MgPd$_{2}$Al$_{9}$ intermetallic in I4$_{1}$/amd by DFT-r2SCAN → mean Bader basin volume (Mg) 8.8 Å³, mean Bader basin volume (Pd) 30.6 Å³, mean Bader basin volume (Al) 14.6 Å³
Zn$_{2}$Pt$_{2}$NiCoTi$_{2}$ in P$\bar{4}$m2 by DFT-r2SCAN → mean Bader basin volume (Ti) 9.2 Å³, mean Bader basin volume (Co) 13.2 Å³, mean Bader basin volume (Ni) 13.4 Å³, mean Bader basin volume (Pt) 21.1 Å³, mean Bader basin volume (Zn) 11.4 Å³
praseodymium magnesium germanide Pr$_{2}$MgGe$_{2}$ in P4/mbm by DFT-r2SCAN → mean Bader basin volume (Pr) 23.5 Å³, mean Bader basin volume (Mg) 14.8 Å³, mean Bader basin volume (Ge) 31.7 Å³
francium thallium fluoride Fr$_{4}$TlF$_{5}$ in I4 by DFT-r2SCAN → mean Bader basin volume (Fr) 39.4 Å³, mean Bader basin volume (Tl) 31.8 Å³, mean Bader basin volume (F) 17.5 Å³
CdMnH2F8 in C2/m by r2SCAN+U+rVV10 → mean Bader basin volume (Cd) 15.1 Å³, mean Bader basin volume (Mn) 6.2 Å³, mean Bader basin volume (H) 0.9 Å³, mean Bader basin volume (F) 14.4 Å³
FeNa$_{2}$TeO$_{6}$ in R3 by r2SCAN+U → mean Bader basin volume (Na) 8.2 Å³, mean Bader basin volume (Fe) 7.2 Å³, mean Bader basin volume (Te) 8.7 Å³, mean Bader basin volume (O) 15.0 Å³
KAuCl3 in P21/c by r2SCAN+rVV10 → mean Bader basin volume (K) 21.1 Å³, mean Bader basin volume (Au) 21.5 Å³, mean Bader basin volume (Cl) 29.8 Å³
rubidium gallium bromide Rb$_{5}$GaBr$_{6}$ in C2/m by r2SCAN+rVV10 → mean Bader basin volume (Rb) 29.3 Å³, mean Bader basin volume (Ga) 27.1 Å³, mean Bader basin volume (Br) 46.8 Å³
Y3PtTe in P21/m by r2SCAN+rVV10 → mean Bader basin volume (Y) 19.6 Å³, mean Bader basin volume (Pt) 36.7 Å³, mean Bader basin volume (Te) 41.2 Å³
Pb$_{2}$B$_{2}$S$_{5}$ in P4$_{1}$2$_{1}$2 by DFT-r2SCAN → mean Bader basin volume (Pb) 24.9 Å³, mean Bader basin volume (B) 3.6 Å³, mean Bader basin volume (S) 25.4 Å³
ZnPdRh2O6 in Cmmm by DFT-r2SCAN → mean Bader basin volume (Zn) 9.9 Å³, mean Bader basin volume (Pd) 14.6 Å³, mean Bader basin volume (Rh) 11.3 Å³, mean Bader basin volume (O) 10.4 Å³
C$_{16}$H$_{6}$O$_{8}$Zn$_{2}$ in C2/c by r2SCAN+rVV10 → mean Bader basin volume (Zn) 11.2 Å³, mean Bader basin volume (H) 6.7 Å³, mean Bader basin volume (C) 9.3 Å³, mean Bader basin volume (O) 16.5 Å³